Calculated properties

PBEsol+DMFT gives nickel indium tin sulfide (Ni3InSnS2) (space group R-3m) (ε_biax = +1.5% in the (0001) plane) a highest long-lived on-site d-electron moment in the paramagnetic (PM) phase of 0.056 μB, a maximum instantaneous local moment of a d shell of 0.984 μB and an effective mass enhancement of 1.227. HSE06 predicts that MgFe2TaO6 (space group R3) (remark: not the ground state) has a calculated electronic band gap of 1.3 eV.